1. AgIn in C2/m: DFT-r2SCAN absorption cross section per unit volume of a small sphere in water from 400 to 700 nm 9.6 μm²/μm³, absorption cross section per unit volume of a small sphere in water from 700 to 1350 nm 2.6 μm²/μm³
2. C12H14CoLiN10O2 in C2/c: r2SCAN+rVV10 pressure derivative of the band gap -82.7 meV/GPa, calculated volume deformation potential of the band gap aV 1.13 eV, calculated volume deformation potential of the minimum direct band gap 1.13 eV, modulus of hydrostatic compression 13.7 GPa
3. MnIr₃Ga₂ in Cmmm: DFT-r2SCAN ΔHf -0.5 eV atom⁻¹
4. HoPtIn in P-62m: DFT-r2SCAN nearest-neighbour Pt–In distance 2.76 Å, nearest-neighbour Ho–Pt distance 3.00 Å
5. half-Heusler TmNiBi: DFT-r2SCAN number of 5d electrons per thulium atom in filled states 2.2, centre of gravity of the occupied Tm 5d states with respect to the top of the valence band -2.74 eV, number of 3d electrons per nickel atom in filled states 9.0, centre of gravity of the occupied Ni 3d states with respect to the top of the valence band -1.97 eV, number of 6s electrons per bismuth atom in filled states 1.6, centre of gravity of the occupied Bi 6s states with respect to the top of the valence band -11.72 eV
6. MgIn2VO6 in P1: r2SCAN+U shifted to the HSE06 gap n(0) 2.07, high-frequency relative permittivity 4.28, 589 nm refractive index 2.14, long-wavelength birefringence 0.125, 589 nm birefringence 0.144, Abbe value 17
7. LaAu₆Ga₄ in P-6m2: DFT-r2SCAN elastic constant C11 159 GPa, elastic constant C12 107 GPa, elastic constant C13 85.9 GPa, elastic constant C33 155 GPa, elastic constant C44 27.4 GPa
8. CaHfBr₆ in P-31m: r2SCAN+rVV10 calcium electric field gradient (Vzz) -2.02 ×10²¹ V/m², ηQ(Ca) 0.00, Ca quadrupolar coupling magnitude 2.00 MHz, position of the highest-frequency peak in the calcium NQR spectrum 0.428 MHz, hafnium electric field gradient (Vzz) -3.62 ×10²¹ V/m², ηQ(Hf) 0.00
9. Sc₂TiCu in P4/mmm: DFT-r2SCAN mean atomic volume 19 Å3/atom
10. CaMgGa₃ in Cmcm: DFT-r2SCAN Mg quadrupolar coupling magnitude 6.68 MHz, position of the highest-frequency peak in the magnesium NQR spectrum 1.95 MHz
11. Sc₃Pd₂Au₃ in P-62m: DFT-r2SCAN elastic constant C11 197 GPa, elastic constant C12 114 GPa, elastic constant C13 86.4 GPa, elastic constant C33 138 GPa, elastic constant C44 45.2 GPa
12. YCu₂As₂ in P-3m1: DFT-r2SCAN G 26.7 GPa, Young's modulus of elasticity 73.3 GPa, transverse contraction ratio 0.37, mass density 6.54 g cm⁻³, modulus of hydrostatic compression 96.3 GPa, universal anisotropy index A^U 3.0